{"compound": "monoclinic RbSc5Se8 (rubidium scandium selenide)", "space_group": "C2/m", "method": "r2SCAN+rVV10 shifted to the HSE06 gap", "n∞": 2.65, "electronic contribution to the dielectric constant": 7.04, "n(589 nm)": 3.01, "birefringence in the long-wavelength limit": 0.125, "optical birefringence at 589 nm": 0.219, "direct-transition absorption onset at α = 1 × 10⁴ cm⁻¹ [eV]": 2.31}
{"compound": "hexagonal intermetallic Y6VBi2", "space_group": "P-62m", "method": "r2SCAN meta-GGA", "TMF [K]": 876, "Curie-Weiss temperature θCW [K]": 876, "magnon energy bandwidth [meV]": 272}
{"compound": "HfTi5N4", "space_group": "C2/m", "method": "r2SCAN meta-GGA", "average Bader volume of Hf [Å^3]": 10.3, "average Bader volume of Ti [Å^3]": 12.2, "average Bader volume of N [Å^3]": 11.7}
{"compound": "trigonal CuScS2 (copper scandium sulfide)", "space_group": "P3m1", "method": "r2SCAN meta-GGA", "Sc NQCC (absolute value) [MHz]": 2.96, "position of the highest-frequency peak in the scandium NQR spectrum [MHz]": 0.635}
{"compound": "Ti3As2", "space_group": "Pnma", "method": "r2SCAN meta-GGA", "average Bader volume of Ti [Å^3]": 11.8, "average Bader volume of As [Å^3]": 23.7}
{"compound": "tetragonal intermetallic MnAgAu4", "space_group": "P4/mmm", "method": "r2SCAN meta-GGA", "Mn spin moment magnitude (with SOC) [μB]": 4.24}
{"compound": "Ta6NbRu5", "space_group": "Immm", "method": "r2SCAN meta-GGA", "total DOS at the Fermi energy calculated with SOC [per eV per atom]": 0.69, "SOC-corrected cohesive energy [eV/atom]": 7.21}
{"compound": "C4H5N3BrCl", "space_group": "P-1", "method": "r2SCAN+rVV10 shifted to the HSE06 gap", "n (λ = 589 nm, E at 30° to b)": 1.61, "n(589 nm) at 30° from c": 1.92, "n(589 nm) at 37° from the a axis": 2.13}
{"compound": "rhombohedral intermetallic Sr2YMg9", "space_group": "R-3m", "method": "r2SCAN meta-GGA", "ε′(633 nm)": -8.1, "imaginary part of the relative permittivity at 633 nm": 14}
{"compound": "monoclinic Li2VOF4", "space_group": "Cc", "method": "r2SCAN+U", "distance to the convex hull [meV/atom]": 19, "ρ [g cm⁻³]": 2.95}
{"compound": "tetragonal intermetallic Ta3Nb2Pt", "space_group": "P4/mmm", "method": "r2SCAN meta-GGA", "Nb-site Vzz [×10²¹ V/m²]": 4.27, "asymmetry parameter of the electric field gradient at Nb": 0.00, "Nb NQCC (absolute value) [MHz]": 33.0, "position of the highest-frequency peak in the niobium NQR spectrum [MHz]": 5.50}
{"compound": "orthorhombic intermetallic LaCuGa2", "space_group": "Cmcm", "method": "r2SCAN meta-GGA", "N(EF) [per eV per atom]": 0.31}